DFT results

| Crystal | Case | Functional | Remark | Result |
|---|---|---|---|---|
| a-HfO$_{2}$ with a surface OH coverage of 6.7 per nm² | inhibitor layer of (diethylamino)trimethylsilane (bound by SiMe3(NEt2) + H* → SiC3H9* + C4H11N), 1.19 nm² surface unit cell | ωB97M-V//r²SCAN+rVV10 | r2SCAN+rVV10 missed its lab check on layers' densities and losses; one patch of a glass that a learned potential made | saturation coverage, until sites run out or further molecules gain over 0.5 eV less than the first 3.3 molecules per nm² |
| SiOCH, modeled as methylated amorphous SiO$_{2}$ with 2.8 Si-CH$_{3}$ and 1.4 OH per nm² | inhibitor layer of (tert-butyl)(dimethylamino)dimethylsilane (bound by SiMe2(tBu)(NMe2) + H* → SiC6H15* + C2H7N), 1.45 nm² surface unit cell | rev-vdW-DF2//r²SCAN+rVV10 | r2SCAN+rVV10 missed its lab check on layers' densities and losses; one more molecule would fit; one patch of a glass that a learned potential made; the slab may have a lower form | saturation coverage, until sites run out or further molecules gain over 0.6 eV less than the first 0.7 molecules per nm² |